Computed values

crystal & symmetry & functional & result \\
\hline
TlPuO$_3$ & Fd$\bar{3}$m & r2SCAN & magnetic moment 0.60 μB/atom \\
RbZrVF7 & Cmcm & r²SCAN+U & Rb 4p PDOS per atom integrated over occupied states 6.0; Rb 4p-band center vs. VBM (occupied states) -11.20 eV; Zr 4d PDOS per atom integrated over occupied states 1.5; Zr 4d-band center vs. VBM (occupied states) -7.44 eV; V 3d PDOS per atom integrated over occupied states 3.3; V 3d-band center vs. VBM (occupied states) -0.85 eV \\
C15H26Br2N2Zn & P1 & r²SCAN+rVV10 & elastic stiffness constant C$_{11}$ 20.7 GPa; elastic stiffness constant C$_{12}$ 9.4 GPa; elastic stiffness constant C$_{13}$ 8.0 GPa; elastic stiffness constant C$_{22}$ 19.5 GPa; elastic stiffness constant C$_{23}$ 6.0 GPa; elastic stiffness constant C$_{33}$ 25.0 GPa \\
Na$_2$MnI$_2$Cl$_2$ & C2/m & r²SCAN+U+rVV10 & size of the spin moment per manganese atom with spin-orbit interaction included 4.42 μ_B \\
Sr2Ag2US6 & C2/m & r²SCAN+rVV10 & volume per atom 25.9 A^3/atom \\
Ca$_2$Cu$_2$Zn & C2/c & r2SCAN & heat of formation -0.17 eV per atom \\
RbAg2CuBr4 & Pmn21 & r²SCAN+rVV10 & volume per atom 28.0 A^3/atom \\
YSc$_3$Ni$_8$ & P3m1 & r2SCAN & ρλ figure of merit along the worst transport axis 28.0 ×10⁻¹⁶ Ω m² \\
Fr$_2$NiCl$_4$ & I4/mmm & r²SCAN+U+rVV10 & maximum sphere-projected spin moment 1.67 μ_B \\
La$_4$Bi$_2$Sb & I$\bar{4}$2d & r²SCAN+rVV10 & average atomic basin volume of lanthanum from Bader analysis 26.4 Å^3; average atomic basin volume of bismuth from Bader analysis 43.7 Å^3; average atomic basin volume of antimony from Bader analysis 42.3 Å^3 \\
V$_3$MnRu$_4$ & Pmmm & r2SCAN & EFG tensor eigenvalue V$_{zz}$ for Mn -1.61 ×10²¹ V/m²; η of the EFG at Mn 0.49; unsigned quadrupole coupling constant (QCC) of Mn 12.8 MHz; highest zero-field quadrupole resonance frequency of the Mn nuclei 3.69 MHz \\
Y2Hf3Ge4 & P41212 & r2SCAN & average atomic basin volume of yttrium from Bader analysis 16.0 Å^3; average atomic basin volume of hafnium from Bader analysis 16.3 Å^3; average atomic basin volume of germanium from Bader analysis 25.7 Å^3 \\